DFT-PBE gives an As substitutional on S (site 2 of 2) in Pb$_{4}$S$_{2}$SeTe in Cm (25% As substitution) (remark: doubtful) a lattice constant c of 7.636 Å and a change in volume per atom of 0.332 %.

DFT (r2SCAN) predicts that a Cd substitutional on Na in ilmenite NaBiO$_{3}$ in R$\bar{3}$ (1-in-6 replacement) (remark: doubtful) has a lattice constant c of 15.64 Å and a mean distance from the doped site to its 6 nearest neighbours of 2.351 Å.

PBE+D3(BJ) gives Br substituting for O in α-PtO2 in P-3m1 (1 in 18) (remark: doubtful) a lattice constant c of 4.564 Å.

DFT-PBEsol predicts that a N substitutional on O in quartz-type GeO$_{2}$ (16.7% N substitution) has a lattice constant c of 5.689 Å, a mean distance from the doped site to its 2 nearest neighbours of 1.851 Å and a change in volume per atom of -0.265 %.

PBE+D3(BJ) gives a Sb substitutional on Cd in CdCl$_{2}$ (cadmium chloride) in R$\bar{3}$m (25% Sb substitution) a lattice constant c of 17.26 Å, a mean distance from the doped site to its 6 nearest neighbours of 2.878 Å and a change in volume per atom of 5.885 %.

PBE+D3(BJ) gives an In substitutional on Si in PbSiAs$_{2}$ in R3m ((0001) biaxial strain ε$_{∥}$ = -1.5% (ordered-cell indexing), 1 of 7 sublattice sites) (remark: doubtful) a lattice constant c of 26.12 Å.

PBE+D3(BJ) predicts that a P substitutional on Te in Mo$_{2}$S$_{2}$SeTe in P3m1 (1-in-4 replacement) (remark: doubtful) has a lattice constant c of 12.66 Å.

PBE+D3(BJ) predicts that Cl substituting for Br in NiBrI in R3m (1 in 8) (remark: doubtful) has a lattice constant c of 18.24 Å.

DFT-PBEsol predicts that HfTi3O8 in Amm2 (remark: doubtful) has a lattice constant c of 11.29 Å.

DFT-PBEsol gives a Sb substitutional on Ge in ordered Ge$_{0.125}$Si$_{0.875}$ in R3m (1-in-4 replacement) (remark: doubtful) a lattice constant c of 37.88 Å.

DFT-PBEsol predicts that F substituting for O in SnSiO4 in I-4 (5% F) has a lattice constant c of 7.477 Å, a mean distance from the doped site to its nearest neighbour of 1.626 Å and a change in volume per atom of 2.002 %.

DFT-PBEsol predicts that a Co substitutional on Ga (site 2 of 2) in defect chalcopyrite ZnGa$_{2}$S$_{4}$ (1-in-10 replacement) (remark: doubtful) has a lattice constant c of 10.37 Å and a mean distance from the doped site to its 4 nearest neighbours of 2.208 Å.